DFT results

[DFT-PBEsol] Hf2SiC in P63/mmc: density of states within about 0.2 eV of the Fermi level = 0.312 states/eV per atom, shear modulus (Hill average) = 113.3 GPa, Young's modulus (Hill average) = 279.1 GPa, elastic constant C11 = 300.6 GPa, elastic constant C12 = 87.99 GPa, elastic constant C13 = 118.9 GPa
[DFT-r2SCAN] Cs2SiS3 in C2/m: formation energy = -1.36 eV/atom
[DFT-r2SCAN] orthorhombic IrNiGe2 in #26: density = 11.36 g/cm³, mean distance to the nearest neighbour = 2.390 Å, lattice constant a = 3.524 Å, lattice constant b = 6.027 Å, lattice constant c = 5.455 Å, mean distance from the Ir site to its 10 nearest neighbours = 2.661 Å
[DFT-HSE06] Ga3AlN4 in P-43m, -0.8% uniaxial strain along [001]: calculated band gap = 3.63 eV [lab value: Al0.25Ga0.75N (alloy): optical gap 4.2 eV (film, nanostructure, 10 K, approximate absorption edge, waveguide layer in GaN quantum dot heterostructure, photoluminescence excitation)]